Simulation summary

Q: What does DFT-r2SCAN give for BaBi2F8 [C2/m]?
A: The volume is 15 Å³/atom.